Calculated properties

Formula  Case  Theory  Remark  Result
amorphous Al2O3 on amorphous In3GaZn2O8  O vacancy (charge +2; 6.8 Å into the amorphous In3GaZn2O8 from the interface; nearest its centre are O at 1.7 Å, Zn at 2.2 Å and Zn at 2.4 Å) in a stack  PBEsol on HSE06 geometries  atoms' shifts narrowly missed their lab check; one small model of the interface; includes a wider rearrangement of the stack; an unsure alignment  defect-induced initial-state Ga 2p CLS of a single atom at 3.0 Å from the centre of the defect 0.00 eV; defect-induced O 1s BE shift without final-state effects (one atom 3.1 Å from the defect center, lower signed value of the 2 site types there) 0.03 eV; defect-induced O 1s XPS binding energy shift in the initial-state approximation for the one atom of the higher-valued of 2 types located 3.1 Å from the center of the defect 0.28 eV; defect-induced initial-state O 1s CLS of a single atom at 3.2 Å from the centre of the defect 0.53 eV; defect-induced initial-state In 3d CLS of a single atom at 3.2 Å from the centre of the defect 0.39 eV; defect-induced initial-state O 1s CLS of a single atom at 3.3 Å from the centre of the defect 0.38 eV
amorphous Al2O3/amorphous InGaZn4O7 heterostructure  O vacancy with added S (charge 0; 0.1 Å into the amorphous Al2O3 from the interface; nearest its centre are S at 0.0 Å, Zn at 2.2 Å and Zn at 2.3 Å) in a stack  PBEsol on HSE06 geometries  atoms' shifts narrowly missed their lab check; one small model of the interface; includes a wider rearrangement of the stack  defect-induced initial-state Ga 2p CLS of a single atom at 3.3 Å from the centre of the defect 0.00 eV; defect-induced initial-state O 1s CLS of a single atom at 3.4 Å from the centre of the defect 0.01 eV; defect-induced initial-state O 1s CLS of a single atom at 3.6 Å from the centre of the defect -0.09 eV
SiO2 on the polar faces of GaN  N vacancy with added F (charge 0; 0.2 Å into the GaN from the interface at the Ga face (0001) of GaN; nearest its centre are F at 0.0 Å, Ga at 1.9 Å and Ga at 1.9 Å) in a stack  PBEsol on HSE06 geometries  atoms' shifts narrowly missed their lab check; one small model of the interface  defect-induced Ga 2p BE shift without final-state effects (mean of 2 atoms 1.9 Å from the defect center) 0.42 eV; defect-induced initial-state Ga 2p CLS of a single atom at 2.5 Å from the centre of the defect 0.10 eV; defect-induced initial-state O 1s CLS of a single atom at 2.6 Å from the centre of the defect -0.01 eV; defect-induced initial-state O 1s CLS of a single atom at 2.7 Å from the centre of the defect -0.03 eV; defect-induced initial-state N 1s CLS of a single atom at 2.9 Å from the centre of the defect 0.24 eV; defect-induced initial-state N 1s CLS of a single atom at 3.0 Å from the centre of the defect 0.27 eV